First-principles data

[HISS] molecular O2 at an interstitial site in a-InGaZnO4 with a reduced density of 5.24 g/cm³, site: beside a void, form at q = 0: triplet O2, metal bonds: none on either O (remark: a learned potential made the glass; not checked against measurements, and a related check on crystals missed; one site in one model; includes a lasting rearrangement of the glass): transition level below conduction band (0/-2) = 0.68 eV, transition level below conduction band (0/-1) = 0.89 eV, transition level below conduction band (-1/-2) = 0.46 eV